First-principles data

scheelite-type LiBiF4 was studied in r2SCAN+rVV10, where its net spin moment equals 0.00 μB per atom.
Within PBEsol, Tm3Pd8Sb4 [Fm-3m] (remark: 4f moments left out) is found to have a net spin moment of 0.00 μB per atom.
stannite Cu2CdSiTe4 [I-42m] was studied in HSE06+D3, where its net spin moment equals 0.00 μB per atom.
Within vdW-DF-cx, trigonal Ge2Sb2Te5 is found to have a net spin moment of 0.00 μB per atom.
cubic GdHg [Pm-3m] was studied in r2SCAN, where its net spin moment equals 3.90 μB per atom.
cubic CaAcIn2 [Fm-3m] was studied in r2SCAN, where its net spin moment equals 0.00 μB per atom.
orthorhombic ScSCl [Pmmn] was studied in optB86b-vdW, where its net spin moment equals 0.00 μB per atom.
fayalite (Fe2SiO4) was studied in HSE06, where its net spin moment equals 0.00 μB per atom.
Within r2SCAN+U, rhombohedral BiCr8Mo7F48 [R-3] (remark: the magnetic order is undecided) is found to have a net spin moment of 0.05 μB per atom.
Within r2SCAN, NASICON-type NaZr2(AsO4)3 is found to have a net spin moment of 0.00 μB per atom.
TiWTc2 [Fm-3m] was studied in MS2, where its net spin moment equals 0.00 μB per atom.
monoclinic Ni8Rh15TiO32 [Cm] was studied in r2SCAN+U (remark: the magnetic order is undecided), where its net spin moment equals 0.20 μB per atom.
Sr3P4 [Fdd2] was studied in r2SCAN+rVV10, where its net spin moment equals 0.00 μB per atom.
AuCu3-type LaPd3 was studied in r2SCAN, where its net spin moment equals 0.00 μB per atom.
tetragonal Co4Al [I4/m] was studied in r2SCAN, where its net spin moment equals 1.30 μB per atom.
WPt2 [Immm] was studied in r2SCAN, where its net spin moment equals 0.00 μB per atom.
orthorhombic ThAuAl2 [Cmcm] was studied in r2SCAN, where its net spin moment equals 0.00 μB per atom.
tetragonal CaCuZnGe2 [I-4m2] was studied in r2SCAN, where its net spin moment equals 0.00 μB per atom.
Within r2SCAN, L11 PdPt (remark: the magnetic order is undecided) is found to have a net spin moment of 0.37 μB per atom.
Within HSE06, double perovskite Ca2MgWO6 is found to have a net spin moment of 0.00 μB per atom.
Within r2SCAN+rVV10, tetragonal Rb2MgSiTe4 [I-42m] is found to have a net spin moment of 0.00 μB per atom.
Within r2SCAN, LaMg2Ag4 [I4/mmm] is found to have a net spin moment of 0.00 μB per atom.
Within HSE06, Sm2HgO4 [C2/m] (remark: 4f moments left out) is found to have a net spin moment of 0.00 μB per atom.
trigonal TiVGaN [P-3m1] was studied in r2SCAN, where its net spin moment equals 0.00 μB per atom.